A neutral vacant barium site in cubic perovskite barium zirconium oxide (40-atom cell, from the pure elements) was studied in GGA-PBE, where its formation energy equals 8.07 eV. A neutral vacant barium site in cubic Ba$_2$O$_6$SnZr (space group Fm$\bar{3}$m) (40-atom cell, from the pure elements) was studied in PW91 (remark: doubtful: it includes the strain energy of another functional's geometry), where its formation energy equals 8.64 eV. Within PBE+D3(BJ), a neutral vacant tungsten site in hexagonal MoO$_4$W (space group P$\bar{6}$m2) (24-atom cell, from the pure elements) is found to have a formation energy of 5.09 eV. A neutral lithium interstitial in tetragonal Al$_3$GaN$_4$ (space group P$\bar{4}$2m) (under -3% of biaxial strain in the (001) plane, 32-atom cell, from the pure elements) was studied in MACE-MPA-0 (machine-learned potential), where its formation energy equals 1.31 eV. Within r2SCAN meta-GGA, a neutral nitrogen interstitial in orthorhombic manganese monotelluride (space group Cmc2$_1$) (32-atom cell, Mn-rich) (remark: doubtful: it includes the strain energy of another functional's geometry) is found to have a formation energy of 1.24 eV. A neutral fluorine interstitial in tetragonal Hf$_3$O$_8$Zr (space group P$\bar{4}$m2) (48-atom cell, from the pure elements) was studied in GGA-PBEsol (remark: doubtful: it includes the strain energy of another functional's geometry), where its formation energy equals 0.73 eV. A neutral Pd vacancy in B2 PdAl (space group Pm-3m) (32-atom cell, Al-rich) was studied in GGA-PBE (remark: doubtful), where its formation energy equals 0.00 eV. Within r2SCAN meta-GGA, a neutral vacant tantalum site in hexagonal C$_2$MoTa (space group P$\bar{6}$m2) (36-atom cell, from the pure elements) is found to have a formation energy of 4.55 eV. A neutral vacant carbon site in trigonal CNNb$_2$ (space group P$\bar{3}$m1) (under +2% of biaxial strain in the (0001) plane, 36-atom cell, from the pure elements) was studied in GGA-PBE (remark: doubtful: it includes the strain energy of another functional's geometry), where its formation energy equals 1.30 eV. A neutral vacant sulfur site (6-fold site) in hexagonal trivanadium tetrasulfide (space group P6$_3$/m) (28-atom cell, S-rich) was studied in r2SCAN meta-GGA, where its formation energy equals 2.79 eV. A neutral native magnesium interstitial in orthorhombic Cd$_3$MgS$_4$ (space group Amm2) (32-atom cell, from the pure elements) was studied in PET-OMAD-S (machine-learned potential), where its formation energy equals 1.48 eV. Within PET-OMat-S (machine-learned potential), a neutral native bismuth interstitial in rhombohedral BiLi$_2$NbO$_6$ (space group R3) (40-atom cell, from the pure elements) is found to have a formation energy of -3.05 eV. A neutral vacant yttrium site in tetragonal yttrium tetraboride (space group P4/mbm) (40-atom cell, Y-rich) was studied in rSCAN (remark: doubtful: it includes the strain energy of another functional's geometry), where its formation energy equals 4.71 eV. Within GGA-PBEsol, a neutral vacant oxygen site in tetragonal lanthanum oxide iodide (space group P4/nmm) (24-atom cell, from the pure elements) is found to have a formation energy of 6.60 eV. A neutral Be vacancy in Be4TiV (space group F-43m) (24-atom cell, from the pure elements) was studied in PET-OMat-S (machine-learned potential), where its formation energy equals 2.15 eV. A neutral selenium antisite on the sulfur site in trigonal SSeSn (space group P$\bar{3}$m1) (24-atom cell, from the pure elements) was studied in r2SCAN+D3(BJ), where its formation energy equals 0.20 eV. Within DFT-LDA, a neutral gallium antisite on the aluminum site (next to 12 Al) in orthorhombic Al$_7$Ga (space group Cmmm) (32-atom cell, Ga-rich) (remark: doubtful: it includes the strain energy of another functional's geometry) is found to have a formation energy of 0.09 eV. Within GGA-PBE, a neutral lithium interstitial in triclinic Al$_4$MnTe$_8$Zn (space group P1) (28-atom cell, from the pure elements) (remark: doubtful: it includes the strain energy of another functional's geometry) is found to have a formation energy of -0.47 eV. Within optB88-vdW, a neutral Al vacancy (site 3 of 3) in IrCoCu2Al4 (space group Cmm2) (32-atom cell, from the pure elements) (remark: doubtful: it includes the strain energy of another functional's geometry) is found to have a formation energy of 2.50 eV. Within DFT-LDA, a neutral vacant germanium site (next to 2 Ge, 3 Si and 5 W) in orthorhombic GeSiW (space group Fmm2) (27-atom cell, from the pure elements) (remark: doubtful: it includes the strain energy of another functional's geometry) is found to have a formation energy of 2.13 eV. A neutral vacant sulfur site in trigonal CInSSc (space group P3m1) (36-atom cell, from the pure elements) was studied in GGA-PBEsol, where its formation energy equals 3.75 eV. Within LAK, a neutral copper interstitial in trigonal Cd$_4$S$_3$Se (space group P3m1) (32-atom cell, from the pure elements) (remark: doubtful: it includes the strain energy of another functional's geometry) is found to have a formation energy of 2.35 eV. Within SevenNet-l3i5 (machine-learned potential), a neutral niobium antisite on the tellurium site (next to 2 Nb and 1 W) in a sheet of NbTe$_4$W (36-atom cell, from the pure elements) is found to have a formation energy of 1.93 eV. Within GGA-PBE, a neutral Cu vacancy in RhCuAl4 (space group I422) (24-atom cell, from the pure elements) is found to have a formation energy of 1.09 eV. A neutral vacant silver site in tetragonal silver pertechnetate (space group I4$_1$/a) (24-atom cell, from the pure elements) was studied in GGA-PBEsol (remark: doubtful: it includes the strain energy of another functional's geometry), where its formation energy equals 1.22 eV. Within GGA-PBE, a neutral native phosphorus interstitial in trigonal AlAsInP (space group P3m1) (36-atom cell, from the pure elements) is found to have a formation energy of 2.47 eV. A neutral hydrogen interstitial in C15b Laves phase Cu$_4$MgSn (24-atom cell, from the pure elements) was studied in GGA-PBEsol, where its formation energy equals 0.44 eV. A neutral Zn-on-Te antisite in wurtzite ZnTe (space group P63mc) (36-atom cell, Te-rich) was studied in SevenNet-0 (machine-learned potential), where its formation energy equals 3.03 eV. A neutral vacant tantalum site (site 1 of 2) in monoclinic N$_4$NbTa$_2$V (space group Cm) (24-atom cell, from the pure elements) was studied in r2SCAN meta-GGA (remark: doubtful: it includes the strain energy of another functional's geometry), where its formation energy equals 3.65 eV. Within SevenNet-0 (machine-learned potential), a neutral titanium antisite on the iridium site in orthorhombic IrO$_4$Ti (space group Cmmm) (24-atom cell, from the pure elements) is found to have a formation energy of -7.03 eV. Within GGA-PBE, a neutral indium antisite on the aluminum site (site 2 of 2) in rhombohedral Al$_3$InO$_6$ (space group R$\bar{3}$) (30-atom cell, from the pure elements) (remark: doubtful: it includes the strain energy of another functional's geometry) is found to have a formation energy of 5.44 eV. A neutral vacant sulfur site (site 1 of 5) in trigonal HgS$_5$TeZn$_5$ (space group P3m1) (36-atom cell, from the pure elements) was studied in SevenNet-0 (machine-learned potential), where its formation energy equals 3.85 eV.